- NpMn2Ge2 (space group I4/mmm): HSE (remark: not the ground state) mean density of states in a window of roughly ±0.2 eV centred on EF 0.274 states/eV per atom, spin polarization ratio near the Fermi energy -22.65 %, largest local magnetic moment (spin contribution) 4.087 Bohr magnetons
- Zr6IrSb2 (space group P-62m), -2.4% biaxial strain in the (0001) plane: MS-PBEl mean density of states in a window of roughly ±0.2 eV centred on EF 0.935 states/eV per atom
- Ti5Co4Ag (space group P4/mmm), +1.5% uniaxial strain along [110]: r²SCAN mean density of states in a window of roughly ±0.2 eV centred on EF 0.624 states/eV per atom, spin polarization ratio near the Fermi energy 56.56 %, largest local magnetic moment (spin contribution) 1.252 Bohr magnetons
- Hf5CoZn4 (space group P4/mmm): r2SCAN+rVV10 mean density of states in a window of roughly ±0.2 eV centred on EF 0.457 states/eV per atom
- ZrCu4Ga (space group F-43m): r²SCAN mean density of states in a window of roughly ±0.2 eV centred on EF 0.598 states/eV per atom, Hill-averaged shear modulus GH 20.87 GPa, E_Hill 59.78 GPa, elastic constant C11 148.0 GPa, elastic constant C12 145.1 GPa, elastic constant C44 62.72 GPa
- Pt4S (space group #114), at 10 GPa: rMS-RPBEl mean density of states in a window of roughly ±0.2 eV centred on EF 0.462 states/eV per atom
- Ti2V2Si2C (space group #8), at 12 GPa: SCAN mean density of states in a window of roughly ±0.2 eV centred on EF 0.580 states/eV per atom
- Rh2Al3 (space group #164): r²SCAN mean density of states in a window of roughly ±0.2 eV centred on EF 0.545 states/eV per atom, Hill-averaged shear modulus GH 59.49 GPa, E_Hill 159.0 GPa, elastic constant C11 247.3 GPa, elastic constant C12 116.9 GPa, elastic constant C13 109.9 GPa
- CrMoO6 (space group #123), at 5 GPa: GGA-PBEsol mean density of states in a window of roughly ±0.2 eV centred on EF 0.471 states/eV per atom
- Cu7Ag (space group #225), on the lattice of Pd7Ag: HSE mean density of states in a window of roughly ±0.2 eV centred on EF 0.286 states/eV per atom, elastic constant C11 59.11 GPa, elastic constant C12 29.53 GPa
- PuPt2Si2 (space group #129): vdW-DF2 (remark: not the ground state) mean density of states in a window of roughly ±0.2 eV centred on EF 1.526 states/eV per atom, spin polarization ratio near the Fermi energy 66.49 %, largest local magnetic moment (spin contribution) 5.066 Bohr magnetons
- Hf2VS6 (space group R-3), +1.5% biaxial strain in the (0001) plane: r2SCAN+D3(BJ) mean density of states in a window of roughly ±0.2 eV centred on EF 0.382 states/eV per atom, spin polarization ratio near the Fermi energy 90.24 %, largest local magnetic moment (spin contribution) 1.239 Bohr magnetons
- In2B2NAs3 (space group Amm2): rSCAN (remark: doubtful) mean density of states in a window of roughly ±0.2 eV centred on EF 0.361 states/eV per atom
- PdTe (space group F-43m): optB88-vdW mean density of states in a window of roughly ±0.2 eV centred on EF 0.909 states/eV per atom, Hill-averaged shear modulus GH 1.47 GPa, E_Hill 4.38 GPa, structural energy difference relative to the P63/mmc form 232.0 meV atom⁻¹, Poisson's ratio (Hill) 0.489, polycrystalline longitudinal sound velocity 3.149 km/s
- AgSb (space group #63): DFT-LDA mean density of states in a window of roughly ±0.2 eV centred on EF 0.445 states/eV per atom, ⟨vF⟩ 9.614 10⁵ m/s
- hcp nickel, +0.75% shear strain between [0001] and [1-100]: LAK mean density of states in a window of roughly ±0.2 eV centred on EF 0.996 states/eV per atom, ⟨vF⟩ 3.801 10⁵ m/s, spin polarization ratio near the Fermi energy -74.79 %, largest local magnetic moment (spin contribution) 0.778 Bohr magnetons [measured: unstrained Ni (fcc, Fm-3m): ordered moment = 0.6 μB (for Ni, 0 K, neutron diffraction)]
- CsCl-type IrAl, -0.75% biaxial strain in the (111) plane: SCAN+rVV10 mean density of states in a window of roughly ±0.2 eV centred on EF 0.227 states/eV per atom, E_strain 3.804 meV atom⁻¹, average of the two in-plane principal stresses (tension taken as positive) -4.473 GPa
- Au4Ag4Sn (space group I4/mmm): GGA-PBEsol mean density of states in a window of roughly ±0.2 eV centred on EF 0.271 states/eV per atom
- Heusler VCo2Sn: WC mean density of states in a window of roughly ±0.2 eV centred on EF 1.108 states/eV per atom, ⟨vF⟩ 1.534 10⁵ m/s, spin polarization ratio near the Fermi energy 56.86 %, largest local magnetic moment (spin contribution) 1.023 Bohr magnetons
- PtAg3 (space group Pm-3m), at 4 GPa: TPSS (remark: doubtful: the k-mesh, or the interpolation on it, may be too coarse) mean density of states in a window of roughly ±0.2 eV centred on EF 0.291 states/eV per atom, ⟨vF⟩ 8.375 10⁵ m/s
- Nb3TaC3 (space group #160): MS2 mean density of states in a window of roughly ±0.2 eV centred on EF 0.381 states/eV per atom
- Ta2W3N5 (space group #38): vdW-DF-cx mean density of states in a window of roughly ±0.2 eV centred on EF 0.384 states/eV per atom
- RaSrCaFeS6 (space group F-43m): r²SCAN mean density of states in a window of roughly ±0.2 eV centred on EF 0.474 states/eV per atom, spin polarization ratio near the Fermi energy -27.51 %, largest local magnetic moment (spin contribution) 2.634 Bohr magnetons
- SnPt2SSe5 (space group #156), +3% biaxial strain in the (0001) plane: r2SCAN+D3(BJ) mean density of states in a window of roughly ±0.2 eV centred on EF 0.122 states/eV per atom, E_strain 19.14 meV atom⁻¹, average of the two in-plane principal stresses (tension taken as positive) 4.540 GPa
- Ni2SnSb (space group #187): TPSS mean density of states in a window of roughly ±0.2 eV centred on EF 0.491 states/eV per atom, ⟨vF⟩ 6.619 10⁵ m/s
- RhPtAgAl (space group #216), at 5 GPa: GGA-PBEsol mean density of states in a window of roughly ±0.2 eV centred on EF 0.624 states/eV per atom, ⟨vF⟩ 4.192 10⁵ m/s
- FeCo4Pt (space group #191): GGA-PBEsol mean density of states in a window of roughly ±0.2 eV centred on EF 0.810 states/eV per atom, spin polarization ratio near the Fermi energy -66.74 %, largest local magnetic moment (spin contribution) 2.631 Bohr magnetons, magnetocrystalline anisotropy energy E_MCA (positive favors an easy axis) -0.975 meV atom⁻¹, magneto-crystalline anisotropy energy (MAE) per volume (positive values favour an easy axis) -13.60 MJ/m³, element-resolved orbital moment for the most magnetic element 0.049 Bohr magnetons
- TiAl7 (space group #225), +2% biaxial strain in the (001) plane: HSE mean density of states in a window of roughly ±0.2 eV centred on EF 0.540 states/eV per atom, E_strain 3.262 meV atom⁻¹, average of the two in-plane principal stresses (tension taken as positive) 2.215 GPa
- Cu3In2Ge (space group Amm2): GGA-PBEsol mean density of states in a window of roughly ±0.2 eV centred on EF 0.353 states/eV per atom
- SrPtZnAs2 (space group I-4m2): GGA-PBEsol mean density of states in a window of roughly ±0.2 eV centred on EF 0.402 states/eV per atom
- AuZn2Ag (space group #123): r²SCAN mean density of states in a window of roughly ±0.2 eV centred on EF 0.230 states/eV per atom, ⟨vF⟩ 13.57 10⁵ m/s
- EuLaPd2As2 (space group #164): PBEsol+SOC mean density of states in a window of roughly ±0.2 eV centred on EF 1.327 states/eV per atom, largest local magnetic moment (spin contribution) 6.390 Bohr magnetons, largest magnitude of the atomic orbital moment μL 0.618 Bohr magnetons